Computed values

| formula | symmetry | system | theory | result |
|---|---|---|---|---|
| NiYSb | F-43m | - | AMSET without the carriers' screening of phonons (r²SCAN's bands fitted to HSE06's, with spin-orbit coupling) | fraction of electron scattering due to polar phonons in the pure crystal at 600 K 92 %; n-type power factor anisotropy at 600 K (AMSET, best-axis peak over worst-axis value at the same doping) 1.0; maximum n-type power factor along the best axis at 600 K (AMSET) 131.1 μW/(cm K²); electrical conductivity at an electron concentration of 10¹⁹ cm⁻³ and 600 K (AMSET) 143 S/cm; electron drift mobility μ computed using AMSET at a carrier density of 10¹⁹ cm⁻³ and 600 K 84 cm²/(V s) |
| hexagonal gallium(II) telluride | P6_3/mmc | - | AMSET without the carriers' screening of phonons (r²SCAN's bands fitted to HSE06's, with spin-orbit coupling) | fraction of electron scattering due to polar phonons in the pure crystal at 600 K 89 %; n-type power factor anisotropy at 600 K (AMSET, best-axis peak over worst-axis value at the same doping) 1.1; maximum n-type power factor along the best axis at 600 K (AMSET) 29.0 μW/(cm K²); electrical conductivity at an electron concentration of 10¹⁹ cm⁻³ and 600 K (AMSET) 177 S/cm; electron drift mobility μ computed using AMSET at a carrier density of 10¹⁹ cm⁻³ and 600 K 110 cm²/(V s) |
| CsK(ClO4)2 | R-3m | - | AMSET without the carriers' screening of phonons (r²SCAN's bands fitted to HSE06's, with spin-orbit coupling) | fraction of electron scattering due to polar phonons in the pure crystal at 600 K 99 %; n-type power factor anisotropy at 600 K (AMSET, best-axis peak over worst-axis value at the same doping) 1.1; maximum n-type power factor along the best axis at 600 K (AMSET) 0.7 μW/(cm K²); electrical conductivity at an electron concentration of 10¹⁹ cm⁻³ and 600 K (AMSET) 4 S/cm; electron drift mobility μ computed using AMSET at a carrier density of 10¹⁹ cm⁻³ and 600 K 2 cm²/(V s) |
| ZnCd3Se4 | P-43m | - | AMSET without the carriers' screening of phonons (r²SCAN's bands fitted to HSE06's, with spin-orbit coupling) | fraction of electron scattering due to polar phonons in the pure crystal at 600 K 96 %; n-type power factor anisotropy at 600 K (AMSET, best-axis peak over worst-axis value at the same doping) 1.0; maximum n-type power factor along the best axis at 600 K (AMSET) 3.9 μW/(cm K²); electrical conductivity at an electron concentration of 10¹⁹ cm⁻³ and 600 K (AMSET) 192 S/cm; electron drift mobility μ computed using AMSET at a carrier density of 10¹⁹ cm⁻³ and 600 K 120 cm²/(V s) |
| CuLa2CsSe4 | Cmcm | - | AMSET without the carriers' screening of phonons (r²SCAN's bands fitted to HSE06's, with spin-orbit coupling) | fraction of electron scattering due to polar phonons in the pure crystal at 600 K 98 %; n-type power factor anisotropy at 600 K (AMSET, best-axis peak over worst-axis value at the same doping) 80.8; maximum n-type power factor along the best axis at 600 K (AMSET) 7.8 μW/(cm K²); electrical conductivity at an electron concentration of 10¹⁹ cm⁻³ and 600 K (AMSET) 11 S/cm; electron drift mobility μ computed using AMSET at a carrier density of 10¹⁹ cm⁻³ and 600 K 7 cm²/(V s) |
| InBiS3 | P2_1/m | - | AMSET without the carriers' screening of phonons (r²SCAN's bands fitted to HSE06's, with spin-orbit coupling) | fraction of electron scattering due to polar phonons in the pure crystal at 600 K 98 %; n-type power factor anisotropy at 600 K (AMSET, best-axis peak over worst-axis value at the same doping) 12.5; maximum n-type power factor along the best axis at 600 K (AMSET) 6.3 μW/(cm K²); electrical conductivity at an electron concentration of 10¹⁹ cm⁻³ and 600 K (AMSET) 26 S/cm; electron drift mobility μ computed using AMSET at a carrier density of 10¹⁹ cm⁻³ and 600 K 16 cm²/(V s) |
| Be2ZnS3 | Fdd2 | - | AMSET without the carriers' screening of phonons (r²SCAN's bands fitted to HSE06's, with spin-orbit coupling) | fraction of electron scattering due to polar phonons in the pure crystal at 600 K 97 %; n-type power factor anisotropy at 600 K (AMSET, best-axis peak over worst-axis value at the same doping) 1.2; maximum n-type power factor along the best axis at 600 K (AMSET) 14.7 μW/(cm K²); electrical conductivity at an electron concentration of 10¹⁹ cm⁻³ and 600 K (AMSET) 50 S/cm; electron drift mobility μ computed using AMSET at a carrier density of 10¹⁹ cm⁻³ and 600 K 31 cm²/(V s) |
| BiAs2S4 | P1 | - | AMSET without the carriers' screening of phonons (r²SCAN's bands fitted to HSE06's, with spin-orbit coupling) | fraction of electron scattering due to polar phonons in the pure crystal at 600 K 82 %; n-type power factor anisotropy at 600 K (AMSET, best-axis peak over worst-axis value at the same doping) 5.3; maximum n-type power factor along the best axis at 600 K (AMSET) 4.6 μW/(cm K²); electrical conductivity at an electron concentration of 10¹⁹ cm⁻³ and 600 K (AMSET) 5 S/cm; electron drift mobility μ computed using AMSET at a carrier density of 10¹⁹ cm⁻³ and 600 K 3 cm²/(V s) |
| ZnCu2SiTeSe3 | Cm | - | AMSET without the carriers' screening of phonons (r²SCAN's bands fitted to HSE06's, with spin-orbit coupling) | fraction of electron scattering due to polar phonons in the pure crystal at 600 K 92 %; n-type power factor anisotropy at 600 K (AMSET, best-axis peak over worst-axis value at the same doping) 2.2; maximum n-type power factor along the best axis at 600 K (AMSET) 16.8 μW/(cm K²); electrical conductivity at an electron concentration of 10¹⁹ cm⁻³ and 600 K (AMSET) 246 S/cm; electron drift mobility μ computed using AMSET at a carrier density of 10¹⁹ cm⁻³ and 600 K 153 cm²/(V s) |
| BiSb3S6 | P2_1/m | - | AMSET without the carriers' screening of phonons (r²SCAN's bands fitted to HSE06's, with spin-orbit coupling) | fraction of electron scattering due to polar phonons in the pure crystal at 600 K 97 %; n-type power factor anisotropy at 600 K (AMSET, best-axis peak over worst-axis value at the same doping) 23.3; maximum n-type power factor along the best axis at 600 K (AMSET) 7.4 μW/(cm K²); electrical conductivity at an electron concentration of 10¹⁹ cm⁻³ and 600 K (AMSET) 20 S/cm; electron drift mobility μ computed using AMSET at a carrier density of 10¹⁹ cm⁻³ and 600 K 12 cm²/(V s) |
| In2TeSe4 | I4/m | - | AMSET without the carriers' screening of phonons (r²SCAN's bands fitted to HSE06's, with spin-orbit coupling) | fraction of electron scattering due to polar phonons in the pure crystal at 600 K 97 %; n-type power factor anisotropy at 600 K (AMSET, best-axis peak over worst-axis value at the same doping) 1.3; maximum n-type power factor along the best axis at 600 K (AMSET) 13.1 μW/(cm K²); electrical conductivity at an electron concentration of 10¹⁹ cm⁻³ and 600 K (AMSET) 73 S/cm; electron drift mobility μ computed using AMSET at a carrier density of 10¹⁹ cm⁻³ and 600 K 46 cm²/(V s) |
| LiGeSbTe3 | P3m1 | - | AMSET without the carriers' screening of phonons (r²SCAN's bands fitted to HSE06's, with spin-orbit coupling) | fraction of electron scattering due to polar phonons in the pure crystal at 600 K 92 %; n-type power factor anisotropy at 600 K (AMSET, best-axis peak over worst-axis value at the same doping) 2.5; maximum n-type power factor along the best axis at 600 K (AMSET) 23.8 μW/(cm K²); electrical conductivity at an electron concentration of 10¹⁹ cm⁻³ and 600 K (AMSET) 66 S/cm; electron drift mobility μ computed using AMSET at a carrier density of 10¹⁹ cm⁻³ and 600 K 41 cm²/(V s) |
| AlZnSbTe | R3m | temperature: 600, carriers: electrons, doping: 19 | r2SCAN | fraction of electron scattering due to polar phonons in the pure crystal at 600 K 90 %; 1/τ_POP (electrons, pure crystal, 600 K) 33.1 per ps; electron DP constant 4.1 eV; ε_inf specified in the AMSET settings 9.0 |
| aluminum monoxycarbide (Al2CO) | R-3m | - | AMSET without the carriers' screening of phonons (r²SCAN's bands fitted to HSE06's, with spin-orbit coupling) | fraction of electron scattering due to polar phonons in the pure crystal at 600 K 98 %; n-type power factor anisotropy at 600 K (AMSET, best-axis peak over worst-axis value at the same doping) 1.6; maximum n-type power factor along the best axis at 600 K (AMSET) 3.9 μW/(cm K²); electrical conductivity at an electron concentration of 10¹⁹ cm⁻³ and 600 K (AMSET) 69 S/cm; electron drift mobility μ computed using AMSET at a carrier density of 10¹⁹ cm⁻³ and 600 K 43 cm²/(V s) |
| SrP | P-62m | - | AMSET without the carriers' screening of phonons (r²SCAN's bands fitted to HSE06's, with spin-orbit coupling) | fraction of electron scattering due to polar phonons in the pure crystal at 600 K 95 %; n-type power factor anisotropy at 600 K (AMSET, best-axis peak over worst-axis value at the same doping) 15.5; maximum n-type power factor along the best axis at 600 K (AMSET) 16.4 μW/(cm K²); electrical conductivity at an electron concentration of 10¹⁹ cm⁻³ and 600 K (AMSET) 45 S/cm; electron drift mobility μ computed using AMSET at a carrier density of 10¹⁹ cm⁻³ and 600 K 28 cm²/(V s) |
| GaCd2AgSe2S2 | Cm | - | AMSET without the carriers' screening of phonons (r²SCAN's bands fitted to HSE06's, with spin-orbit coupling) | fraction of electron scattering due to polar phonons in the pure crystal at 600 K 95 %; n-type power factor anisotropy at 600 K (AMSET, best-axis peak over worst-axis value at the same doping) 1.8; maximum n-type power factor along the best axis at 600 K (AMSET) 5.0 μW/(cm K²); electrical conductivity at an electron concentration of 10¹⁹ cm⁻³ and 600 K (AMSET) 104 S/cm; electron drift mobility μ computed using AMSET at a carrier density of 10¹⁹ cm⁻³ and 600 K 65 cm²/(V s) |
| MgHg2S3 | Imm2 | - | AMSET without the carriers' screening of phonons (r²SCAN's bands fitted to HSE06's, with spin-orbit coupling) | fraction of electron scattering due to polar phonons in the pure crystal at 600 K 96 %; n-type power factor anisotropy at 600 K (AMSET, best-axis peak over worst-axis value at the same doping) 1.1; maximum n-type power factor along the best axis at 600 K (AMSET) 2.9 μW/(cm K²); electrical conductivity at an electron concentration of 10¹⁹ cm⁻³ and 600 K (AMSET) 86 S/cm; electron drift mobility μ computed using AMSET at a carrier density of 10¹⁹ cm⁻³ and 600 K 54 cm²/(V s) |
| GaY3S6 | Cmc2_1 | - | AMSET without the carriers' screening of phonons (r²SCAN's bands fitted to HSE06's, with spin-orbit coupling) | fraction of electron scattering due to polar phonons in the pure crystal at 600 K 98 %; n-type power factor anisotropy at 600 K (AMSET, best-axis peak over worst-axis value at the same doping) 2.6; maximum n-type power factor along the best axis at 600 K (AMSET) 10.6 μW/(cm K²); electrical conductivity at an electron concentration of 10¹⁹ cm⁻³ and 600 K (AMSET) 9 S/cm; electron drift mobility μ computed using AMSET at a carrier density of 10¹⁹ cm⁻³ and 600 K 5 cm²/(V s) |
| ZnAg2SiO4 | Pc | - | AMSET without the carriers' screening of phonons (r²SCAN's bands fitted to HSE06's, with spin-orbit coupling) | fraction of electron scattering due to polar phonons in the pure crystal at 600 K 96 %; n-type power factor anisotropy at 600 K (AMSET, best-axis peak over worst-axis value at the same doping) 1.3; maximum n-type power factor along the best axis at 600 K (AMSET) 2.3 μW/(cm K²); electrical conductivity at an electron concentration of 10¹⁹ cm⁻³ and 600 K (AMSET) 22 S/cm; electron drift mobility μ computed using AMSET at a carrier density of 10¹⁹ cm⁻³ and 600 K 14 cm²/(V s) |
| Bi2TeS2 | R-3m | temperature: 600, bands: hse06, carriers: electrons, doping: 19 | AMSET without the carriers' screening of phonons (r²SCAN's bands fitted to HSE06's, without spin-orbit coupling) | fraction of electron scattering due to polar phonons in the pure crystal at 600 K 89 %; 1/τ_POP (electrons, pure crystal, 600 K) 115.0 per ps; electrical conductivity at an electron concentration of 10¹⁹ cm⁻³ and 600 K (AMSET) 88 S/cm; S (AMSET, ne = 10¹⁹ cm⁻³, T = 600 K) -362 uV/K |
| BeHgS2 | I-42d | - | AMSET without the carriers' screening of phonons (r²SCAN's bands fitted to HSE06's, with spin-orbit coupling) | fraction of electron scattering due to polar phonons in the pure crystal at 600 K 98 %; n-type power factor anisotropy at 600 K (AMSET, best-axis peak over worst-axis value at the same doping) 1.5; maximum n-type power factor along the best axis at 600 K (AMSET) 2.9 μW/(cm K²); electrical conductivity at an electron concentration of 10¹⁹ cm⁻³ and 600 K (AMSET) 45 S/cm; electron drift mobility μ computed using AMSET at a carrier density of 10¹⁹ cm⁻³ and 600 K 28 cm²/(V s) |
| MgAg2SiTe4 | I-42m | - | AMSET without the carriers' screening of phonons (r²SCAN's bands fitted to HSE06's, with spin-orbit coupling) | fraction of electron scattering due to polar phonons in the pure crystal at 600 K 92 %; n-type power factor anisotropy at 600 K (AMSET, best-axis peak over worst-axis value at the same doping) 2.6; maximum n-type power factor along the best axis at 600 K (AMSET) 9.2 μW/(cm K²); electrical conductivity at an electron concentration of 10¹⁹ cm⁻³ and 600 K (AMSET) 136 S/cm; electron drift mobility μ computed using AMSET at a carrier density of 10¹⁹ cm⁻³ and 600 K 85 cm²/(V s) |
| lithium selenogallate (LiGaSe2) | Pna2_1 | - | AMSET without the carriers' screening of phonons (r²SCAN's bands fitted to HSE06's, with spin-orbit coupling) | fraction of electron scattering due to polar phonons in the pure crystal at 600 K 96 %; n-type power factor anisotropy at 600 K (AMSET, best-axis peak over worst-axis value at the same doping) 1.8; maximum n-type power factor along the best axis at 600 K (AMSET) 3.4 μW/(cm K²); electrical conductivity at an electron concentration of 10¹⁹ cm⁻³ and 600 K (AMSET) 52 S/cm; electron drift mobility μ computed using AMSET at a carrier density of 10¹⁹ cm⁻³ and 600 K 32 cm²/(V s) |
| wurtzite-stannite MgCu2SiSe4 | - | - | AMSET without the carriers' screening of phonons (r²SCAN's bands fitted to HSE06's, with spin-orbit coupling) | fraction of electron scattering due to polar phonons in the pure crystal at 600 K 93 %; n-type power factor anisotropy at 600 K (AMSET, best-axis peak over worst-axis value at the same doping) 1.3; maximum n-type power factor along the best axis at 600 K (AMSET) 6.6 μW/(cm K²); electrical conductivity at an electron concentration of 10¹⁹ cm⁻³ and 600 K (AMSET) 175 S/cm; electron drift mobility μ computed using AMSET at a carrier density of 10¹⁹ cm⁻³ and 600 K 109 cm²/(V s) |
| K2AgTaTe4 | Fddd | - | AMSET without the carriers' screening of phonons (r²SCAN's bands fitted to HSE06's, with spin-orbit coupling) | fraction of electron scattering due to polar phonons in the pure crystal at 600 K 96 %; n-type power factor anisotropy at 600 K (AMSET, best-axis peak over worst-axis value at the same doping) 2.3; maximum n-type power factor along the best axis at 600 K (AMSET) 3.8 μW/(cm K²); electrical conductivity at an electron concentration of 10¹⁹ cm⁻³ and 600 K (AMSET) 2 S/cm; electron drift mobility μ computed using AMSET at a carrier density of 10¹⁹ cm⁻³ and 600 K 1 cm²/(V s) |
| alpha-zinc diphosphide | - | - | AMSET without the carriers' screening of phonons (r²SCAN's bands fitted to HSE06's, with spin-orbit coupling) | fraction of electron scattering due to polar phonons in the pure crystal at 600 K 97 %; n-type power factor anisotropy at 600 K (AMSET, best-axis peak over worst-axis value at the same doping) 9.8; maximum n-type power factor along the best axis at 600 K (AMSET) 45.4 μW/(cm K²); electrical conductivity at an electron concentration of 10¹⁹ cm⁻³ and 600 K (AMSET) 49 S/cm; electron drift mobility μ computed using AMSET at a carrier density of 10¹⁹ cm⁻³ and 600 K 31 cm²/(V s) |
| Sb2TeS2 | R-3m | - | AMSET without the carriers' screening of phonons (r²SCAN's bands fitted to HSE06's, with spin-orbit coupling) | fraction of electron scattering due to polar phonons in the pure crystal at 600 K 90 %; n-type power factor anisotropy at 600 K (AMSET, best-axis peak over worst-axis value at the same doping) 3.2; maximum n-type power factor along the best axis at 600 K (AMSET) 22.5 μW/(cm K²); electrical conductivity at an electron concentration of 10¹⁹ cm⁻³ and 600 K (AMSET) 67 S/cm; electron drift mobility μ computed using AMSET at a carrier density of 10¹⁹ cm⁻³ and 600 K 42 cm²/(V s) |
| Sr2SeS | R-3m | - | AMSET without the carriers' screening of phonons (r²SCAN's bands fitted to HSE06's, with spin-orbit coupling) | fraction of electron scattering due to polar phonons in the pure crystal at 600 K 99 %; n-type power factor anisotropy at 600 K (AMSET, best-axis peak over worst-axis value at the same doping) 1.0; maximum n-type power factor along the best axis at 600 K (AMSET) 8.1 μW/(cm K²); electrical conductivity at an electron concentration of 10¹⁹ cm⁻³ and 600 K (AMSET) 18 S/cm; electron drift mobility μ computed using AMSET at a carrier density of 10¹⁹ cm⁻³ and 600 K 11 cm²/(V s) |
| HgCdTe2 | P-4m2 | - | AMSET without the carriers' screening of phonons (r²SCAN's bands fitted to HSE06's, with spin-orbit coupling) | fraction of electron scattering due to polar phonons in the pure crystal at 600 K 97 %; n-type power factor anisotropy at 600 K (AMSET, best-axis peak over worst-axis value at the same doping) 1.0; maximum n-type power factor along the best axis at 600 K (AMSET) 3.6 μW/(cm K²); electrical conductivity at an electron concentration of 10¹⁹ cm⁻³ and 600 K (AMSET) 460 S/cm; electron drift mobility μ computed using AMSET at a carrier density of 10¹⁹ cm⁻³ and 600 K 287 cm²/(V s) |
| Cd3Te2Se | Cc | - | AMSET without the carriers' screening of phonons (r²SCAN's bands fitted to HSE06's, with spin-orbit coupling) | fraction of electron scattering due to polar phonons in the pure crystal at 600 K 96 %; n-type power factor anisotropy at 600 K (AMSET, best-axis peak over worst-axis value at the same doping) 1.0; maximum n-type power factor along the best axis at 600 K (AMSET) 4.3 μW/(cm K²); electrical conductivity at an electron concentration of 10¹⁹ cm⁻³ and 600 K (AMSET) 248 S/cm; electron drift mobility μ computed using AMSET at a carrier density of 10¹⁹ cm⁻³ and 600 K 155 cm²/(V s) |
| InBi3S6 | R3m | - | AMSET without the carriers' screening of phonons (r²SCAN's bands fitted to HSE06's, with spin-orbit coupling) | fraction of electron scattering due to polar phonons in the pure crystal at 600 K 90 %; n-type power factor anisotropy at 600 K (AMSET, best-axis peak over worst-axis value at the same doping) 836.5; maximum n-type power factor along the best axis at 600 K (AMSET) 4.5 μW/(cm K²); electrical conductivity at an electron concentration of 10¹⁹ cm⁻³ and 600 K (AMSET) 48 S/cm; electron drift mobility μ computed using AMSET at a carrier density of 10¹⁹ cm⁻³ and 600 K 30 cm²/(V s) |
| Bi2OS2 | P4/nmm | - | AMSET without the carriers' screening of phonons (r²SCAN's bands fitted to HSE06's, with spin-orbit coupling) | fraction of electron scattering due to polar phonons in the pure crystal at 600 K 94 %; n-type power factor anisotropy at 600 K (AMSET, best-axis peak over worst-axis value at the same doping) 974.3; maximum n-type power factor along the best axis at 600 K (AMSET) 24.7 μW/(cm K²); electrical conductivity at an electron concentration of 10¹⁹ cm⁻³ and 600 K (AMSET) 80 S/cm; electron drift mobility μ computed using AMSET at a carrier density of 10¹⁹ cm⁻³ and 600 K 50 cm²/(V s) |